compound	symmetry	method	hole self-trapping energy [eV]	depth of the self-trapped hole's level [eV]
Ga2S3	P63cm	r²SCAN+rVV10	0.23	0.69
HgBeF4	Cmcm	r²SCAN	0.96	2.42
LiZn2Ta2F15	R-3c, #167	r²SCAN	0.96	3.53
K2Na4(O2)3	Pbca	r²SCAN+rVV10	0.95	2.16
BaY2F8	C2/m	r²SCAN	1.98	4.59
Rb3SiH3S2	I4cm	r²SCAN	0.61	1.49
Li2CN2	I4/mmm, #139	r²SCAN	0.26	1.13
Cs2TcO3F3	R3m, #160	r²SCAN	1.34	3.54